First-principles data

compound, case, theory, remark, result
fluorinated monoclinic ZrO₂(001) with 7.5 bridging F per nm², "recoil ejection of ZrF from the surface, single trajectory, E_recoil = 12.28 eV, ZrF with its bridging ligands kicked collectively along the outward normal, 4 Zr–O + 1 Zr–F + 1 F–Zr bonds to the surface, Zr depth 1.14 Å below the top atom, cell area 1.07 nm², 0 K, leaving fragment = kicked atoms + ligands still attached − any lost", r²SCAN molecular dynamics, "may be off, as the trajectory didn't conserve energy well", kinetic energy of the departing fragment along the normal (at 13.1 fs) 9.82 eV; kinetic energy of the departing fragment along the normal (at 24.33 fs) 7.57 eV; kinetic energy of the departing fragment along the normal (at 39.8 fs) 5.42 eV; kinetic energy of the departing fragment along the normal (at 56.89 fs) 3.79 eV; kinetic energy of the departing fragment along the normal (at 79.88 fs) 1.71 eV; kinetic energy of the departing fragment along the normal (at 111.5 fs) 1.41 eV
"initially bare monoclinic HfO2(-111), then modified (added HF: 0.8 per nm²)", "recoil ejection of HfF from the surface, kick along the outward normal to the group HfF as a whole with ligands that it shared with its neighbours, which has 6 Hf-O and 1 F-Hf bonds to the surface and whose Hf lies 1.71 Å below the highest atom, 1.31 nm² cell at 0 K, one trajectory after a recoil of 16.88 eV, the departing fragment being the kicked atoms with any ligands that hung on them, less any that have broken away", r²SCAN molecular dynamics, "may be off, as the trajectory didn't conserve energy well", kinetic energy of the departing fragment along the normal (at 13.3 fs) 14.89 eV; kinetic energy of the departing fragment along the normal (at 26.8 fs) 11.63 eV; kinetic energy of the departing fragment along the normal (at 43.3 fs) 8.37 eV; kinetic energy of the departing fragment along the normal (at 62.8 fs) 5.43 eV; kinetic energy of the departing fragment along the normal (at 86.8 fs) 2.89 eV; kinetic energy of the departing fragment along the normal (at 119.8 fs) 1.94 eV
AlN(0001) with an F to top-Al ratio of 3:4, "recoil ejection of AlF from the surface, single trajectory, E_recoil = 13.12 eV, AlF with its bridging ligands kicked collectively along the outward normal, 3 Al–N + 1 Al–F + 1 F–Al bonds to the surface, Al depth 1.69 Å below the top atom, cell area 1.00 nm², 0 K, leaving fragment = kicked atoms + ligands still attached − any lost", r²SCAN molecular dynamics, -, kinetic energy of the departing fragment along the normal (at 114.04 fs) 1.16 eV; kinetic energy of the departing fragment along the normal (at 145.39 fs) 0.30 eV
pristine W(110) after an uptake of 21.2 H atoms nm⁻², "recoil ejection of WH from the surface, WH kicked as a unit along the outward surface normal, shared ligands included, 10 W-W, 3 W-H and 1 H-W surface bonds, W 1.21 Å below the topmost atom, 0.85 nm² supercell, T = 0 K, one 10.95 eV recoil trajectory, fragment taken as the kicked atoms with whatever ligands clung to them, less any lost", r²SCAN molecular dynamics, -, kinetic energy of the departing fragment along the normal (at 16.19 fs) 9.43 eV; kinetic energy of the departing fragment along the normal (at 33.79 fs) 7.71 eV; kinetic energy of the departing fragment along the normal (at 51.39 fs) 6.13 eV; kinetic energy of the departing fragment along the normal (at 73.39 fs) 4.44 eV; kinetic energy of the departing fragment along the normal (at 97.59 fs) 2.74 eV; kinetic energy of the departing fragment along the normal (at 134.99 fs) 1.02 eV
"amorphous Al₂O₃ bearing OH, reconstructed and then loaded with 3.6 HF per square nanometre", "recoil ejection of AlF from the surface, Al at z_top − 3.63 Å (z_top = highest atom), AlF kicked as one unit along the outward normal with its shared ligands, bonded to the surface via 5 Al-O and 1 F-Al, A = 1.11 nm², T = 0 K, 24.94 eV recoil, single trajectory, fragment = kicked atoms + ligands that went with them − any that came off", r²SCAN molecular dynamics, a learned potential made the glass, kinetic energy of the departing fragment along the normal (at 5.34 fs) 22.38 eV; kinetic energy of the departing fragment along the normal (at 11.06 fs) 18.06 eV; kinetic energy of the departing fragment along the normal (at 17.29 fs) 14.52 eV; kinetic energy of the departing fragment along the normal (at 24.1 fs) 11.55 eV; kinetic energy of the departing fragment along the normal (at 31.44 fs) 8.68 eV; kinetic energy of the departing fragment along the normal (at 40.92 fs) 5.48 eV
"H-terminated Si₀.₅Ge₀.₅(100)-(2×1), one H per dimer atom, with F replacing H at 6.5 nm⁻²", "recoil ejection of Si from the surface, kick along the outward normal to the Si atom and not to its ligands, which has 3 Si-F and 1 Si-Ge bonds to the surface or its ligands and lies 0.98 Å below the highest atom, 1.22 nm² cell at 0 K, one trajectory after a recoil of 5.487 eV, the departing fragment being the kicked atoms with any ligands that hung on them, less any that have broken away", r²SCAN molecular dynamics, -, kinetic energy of the departing fragment along the normal (at 29.43 fs) 1.25 eV; kinetic energy of the departing fragment along the normal (at 58.85 fs) 1.02 eV
"amorphous InGaZnO₄ loaded with 12.0 nm⁻² HCl, starting from the bare surface", "recoil ejection of Ga(OH2) from the surface, single trajectory, 20.41 eV kick to the whole Ga(OH₂) group along the outward normal (4 Ga-O surface bonds, Ga 6.90 Å below the topmost atom), 1.16 nm² cell at 0 K, fragment taken as the kicked atoms with the ligands they carried, less any lost on the way", r²SCAN molecular dynamics, "may be off, as the trajectory didn't conserve energy well; a learned potential made the glass", kinetic energy of the departing fragment along the normal (at 8 fs) 18.34 eV; kinetic energy of the departing fragment along the normal (at 16.69 fs) 13.97 eV; kinetic energy of the departing fragment along the normal (at 25.59 fs) 10.42 eV; kinetic energy of the departing fragment along the normal (at 36.77 fs) 8.11 eV; kinetic energy of the departing fragment along the normal (at 50.63 fs) 6.25 eV; kinetic energy of the departing fragment along the normal (at 63.56 fs) 5.64 eV
pristine Mo(110) after an uptake of 1.2 H atoms nm⁻², "recoil ejection of MoH from the surface, MoH with its shared ligands kicked outward normal to the surface, its Mo bonded to 10 surface Mo atoms and its H atoms making 2 bonds to surface Mo, Mo 1.11 Å under the uppermost atom, 0.84 nm², 0 K, one run at 7.852 eV recoil, fragment being the kicked atoms carrying any ligands that held on, minus any that split away", r²SCAN molecular dynamics, -, kinetic energy of the departing fragment along the normal (at 13.99 fs) 6.78 eV; kinetic energy of the departing fragment along the normal (at 27.19 fs) 5.69 eV; kinetic energy of the departing fragment along the normal (at 44.79 fs) 4.34 eV; kinetic energy of the departing fragment along the normal (at 62.39 fs) 3.26 eV; kinetic energy of the departing fragment along the normal (at 82.19 fs) 2.33 eV; kinetic energy of the departing fragment along the normal (at 108.59 fs) 1.42 eV